Calculated properties

| formula | system | theory | remark | spin polarisation near the Fermi level [%] |
|---|---|---|---|---|
| cubic strontium ferrate(IV) | Al-for-Fe substitution (AlFe), 1 in 8 | HSE | doubtful | 97.54 |